Computed values

Crystal; Case; Functional; Remark; ΔE_f referenced to half a gas-phase O2 molecule [eV]
GeO2 (germanium(IV) oxide); V_O^0 defect, α-quartz, neutral charge state; CCSD(T) embedded in RPA+; this method missed its lab check; 3.78
Ga2O3 (gallium sesquioxide); V_O^0 defect (on the site with bonds of Ga 1.84, Ga 1.84, Ga 1.94 Å), β-phase, neutral charge state; HSE06; this method missed its lab check; 4.15